Simulation summary

monoclinic Au₄AgIn (C2/m) / HSE06 / incompressibility: 120 GPa
tetragonal Ca₂AuAg (P4/mmm) / PBEsol / incompressibility: 50 GPa
orthorhombic AgSbS₂ (Pnma) / SevenNet-0+D3(BJ) (machine-learned potential) / incompressibility: 40 GPa
Au9InSb2 (P-3m1) / MACE-MPA-0 (machine-learned potential) / incompressibility: 102 GPa
CaMoO4 (I41/amd) / PET-OMAD-S (machine-learned potential) / incompressibility: 75 GPa [observed: CaMoO4 (I41/a): bulk modulus = 83 GPa]
ScNi (R-3m) / PBEsol / incompressibility: 120 GPa
cubic Sr₂AuP (Fm3̄m) / PBEsol / incompressibility: 51 GPa
tetragonal MoMgZn₂ (P4/mmm) / PBEsol / incompressibility: 108 GPa
cubic TaRuAs (F4̄3m) / PET-OMAD-S (machine-learned potential) / incompressibility: 166 GPa
tetragonal BaScSiF (P4/nmm) / PET-MAD-S 1.6 (machine-learned potential) / incompressibility: 46 GPa
orthorhombic Sc₃Ti₂GaCo₆ (Immm) / PET-OMat-S (machine-learned potential) / incompressibility: 138 GPa
orthorhombic Cr₃Fe₃Ir₂N₂ (Fmmm) / PBEsol (remark: doubtful) / incompressibility: 262 GPa
Ge2SnS4 (C2/m) / PBEsol / incompressibility: 38 GPa
tetragonal TiMo₂Ru (I4/mmm) / PBEsol / incompressibility: 250 GPa
tetragonal NbCu₂ (I4/mmm) / HSEsol / incompressibility: 167 GPa
La3Al2 (Immm) / PET-OMat-S (machine-learned potential) / incompressibility: 40 GPa
rhombohedral Ge₄SF₆ (R3) / rVV10 / incompressibility: 21 GPa
tetragonal SrCaB₄C₄ (I422) / PBEsol / incompressibility: 137 GPa
Hf2TiNbGe2 (P-4m2) / PET-OMat-S (machine-learned potential) / incompressibility: 141 GPa
cubic Mg₃HgSe₄ (Pm3̄m) / PET-OMat-S (machine-learned potential) / incompressibility: 59 GPa
Ta3VNb2Ru2 (Fmmm) / PBEsol / incompressibility: 235 GPa
cubic MgTiPtCu (F4̄3m) / SOGGA11 / incompressibility: 130 GPa
Cu2HgSnSeTe3 (Cm) / r²SCAN / incompressibility: 51 GPa
HfCu4Al (F-43m) / PBEsol / incompressibility: 156 GPa